Al0.4375Ga0.5625As–Al0.0625Ga0.9375As heterointerface (substrate: GaAs(001)) / HSE06+SOC / electron barrier from the first layer into the second -0.326 eV / hole barrier from the first layer into the second -0.216 eV / calculated first layer's gap 1.92 eV / calculated second layer's gap 1.37 eV
Al0.125Ga0.875Sb/In0.125Al0.3125Ga0.5625Sb on GaSb(001) / HSE06+SOC / electron barrier from the first layer into the second 0.170 eV / hole barrier from the first layer into the second 0.0290 eV / calculated first layer's gap 0.716 eV / calculated second layer's gap 0.915 eV
SrZr0.75Sn0.25O3–Ba0.5Sr0.5HfO3 heterointerface (substrate: LaInO3(001)) / a dielectric-dependent hybrid+SOC (remark: this method failed a lab check: barrier for electrons) / electron barrier from the first layer into the second -0.0605 eV
In0.5Ga0.5P–AlAs0.5625P0.4375 heterointerface (substrate: GaAs(001)) / HSE06+SOC / electron barrier from the first layer into the second -0.254 eV / hole barrier from the first layer into the second 0.228 eV / calculated first layer's gap 1.94 eV / calculated second layer's gap 1.91 eV
Si–Si0.4375Ge0.5625 heterointerface (substrate: Ge(001)) / HSE06+SOC / electron barrier from the first layer into the second 0.497 eV / hole barrier from the first layer into the second -0.266 eV / calculated first layer's gap 0.469 eV / calculated second layer's gap 0.699 eV
In0.1875Ga0.8125Sb–In0.25Al0.75Sb heterointerface (substrate: GaSb(001)) / HSE06+SOC / electron barrier from the first layer into the second 0.532 eV / hole barrier from the first layer into the second 0.305 eV / calculated first layer's gap 0.425 eV / calculated second layer's gap 1.26 eV
MgSe–CdSe heterointerface (substrate: CdS0.375Se0.625(001)) / HSE06+SOC / electron barrier from the first layer into the second -1.28 eV / hole barrier from the first layer into the second -0.804 eV / calculated first layer's gap 3.44 eV / calculated second layer's gap 1.36 eV
Zn0.5625Cd0.4375Se–Zn0.4375Mg0.5625Se heterointerface (substrate: Zn0.625Cd0.375Se(001)) / HSE06+SOC / electron barrier from the first layer into the second 0.626 eV / hole barrier from the first layer into the second 0.484 eV / calculated first layer's gap 1.80 eV / calculated second layer's gap 2.91 eV
InAs–InP0.5625Sb0.4375 heterointerface (substrate: GaSb(001)) / HSE06+SOC / electron barrier from the first layer into the second 0.472 eV / hole barrier from the first layer into the second -0.222 eV / calculated first layer's gap 0.263 eV / calculated second layer's gap 0.513 eV
Zn0.1875Cd0.5625Mg0.25Te–CdSe0.5625Te0.4375 heterointerface (substrate: CdTe(001)) / HSE06+SOC / electron barrier from the first layer into the second -0.668 eV / hole barrier from the first layer into the second 0.0573 eV / calculated first layer's gap 1.64 eV / calculated second layer's gap 1.03 eV
AlAs/In0.3125Al0.6875As on In0.125Ga0.875As(001) / HSE06+SOC / electron barrier from the first layer into the second 0.157 eV / hole barrier from the first layer into the second -0.254 eV / calculated first layer's gap 1.93 eV / calculated second layer's gap 1.84 eV
In0.0625Ga0.9375As0.6875Sb0.3125–AlAs0.75Sb0.25 heterointerface (substrate: AlAs0.75Sb0.25(110)) / HSE06+SOC / electron barrier from the first layer into the second 0.276 eV / hole barrier from the first layer into the second 0.588 eV / calculated first layer's gap 0.759 eV / calculated second layer's gap 1.62 eV
In0.3125Al0.6875As0.6875Sb0.3125/InP0.8125Sb0.1875 on InAs(110) / HSE06+SOC / electron barrier from the first layer into the second -0.543 eV / hole barrier from the first layer into the second 0.0953 eV / calculated first layer's gap 1.07 eV / calculated second layer's gap 0.623 eV
PbZrO3–BaHf0.75Sn0.25O3 heterointerface (substrate: BaHf0.75Sn0.25O3(001)) / a dielectric-dependent hybrid+SOC (remark: this method failed a lab check: barrier for electrons) / electron barrier from the first layer into the second 1.67 eV
Ge0.875Sn0.125–Si0.90625Sn0.09375 heterointerface (substrate: Si0.25Ge0.75(001)) / HSE06+SOC / electron barrier from the first layer into the second -0.433 eV / hole barrier from the first layer into the second 0.800 eV
Al0.3125Ga0.6875As0.9375Sb0.0625–GaAs0.875Sb0.125 heterointerface (substrate: InP(001)) / HSE06+SOC / electron barrier from the first layer into the second -0.269 eV / hole barrier from the first layer into the second -0.205 eV / calculated first layer's gap 1.04 eV / calculated second layer's gap 0.569 eV
In0.0625Ga0.9375As–Al0.4375Ga0.5625As heterointerface (substrate: GaAs(001)) / HSE06+SOC / electron barrier from the first layer into the second 0.442 eV / hole barrier from the first layer into the second 0.282 eV / calculated first layer's gap 1.19 eV / calculated second layer's gap 1.92 eV
Si–Si0.71875Ge0.15625Sn0.125 heterointerface (substrate: Si0.21875Ge0.78125(001)) / HSE06+SOC / electron barrier from the first layer into the second 0.399 eV / hole barrier from the first layer into the second -0.199 eV / calculated first layer's gap 0.610 eV / calculated second layer's gap 0.809 eV
Si0.59375Ge0.40625–Ge0.875Sn0.125 heterointerface (substrate: Ge(001)) / HSE06+SOC / electron barrier from the first layer into the second 0.352 eV / hole barrier from the first layer into the second -0.582 eV / calculated first layer's gap 0.614 eV
Al0.3125Ga0.6875As0.125P0.875–AlP heterointerface (substrate: GaP(001)) / HSE06+SOC / electron barrier from the first layer into the second -0.423 eV / hole barrier from the first layer into the second 0.528 eV / calculated first layer's gap 2.10 eV / calculated second layer's gap 2.20 eV
Cd0.6875Mg0.3125S–Hg0.6875Zn0.3125S0.875Te0.125 heterointerface (substrate: MgS0.4375Se0.5625(001)) / HSE06+SOC / electron barrier from the first layer into the second -1.00 eV / hole barrier from the first layer into the second -0.938 eV / calculated first layer's gap 2.70 eV / calculated second layer's gap 0.759 eV
GaN–In0.1875Al0.375Ga0.4375N heterointerface (substrate: GaN(10−10)) / HSE06+SOC / electron barrier from the first layer into the second -0.102 eV / calculated first layer's gap 3.22 eV / calculated second layer's gap 3.22 eV
Zn0.125Cd0.875Se–CdSe heterointerface (substrate: Zn0.25Cd0.75Se(001)) / HSE06+SOC / electron barrier from the first layer into the second -0.0754 eV / hole barrier from the first layer into the second -0.00759 eV / calculated first layer's gap 1.44 eV / calculated second layer's gap 1.35 eV
In0.1875Ga0.8125Sb–Al0.25Ga0.75Sb heterointerface (substrate: GaSb(001)) / HSE06+SOC / electron barrier from the first layer into the second 0.278 eV / hole barrier from the first layer into the second 0.177 eV / calculated first layer's gap 0.425 eV / calculated second layer's gap 0.880 eV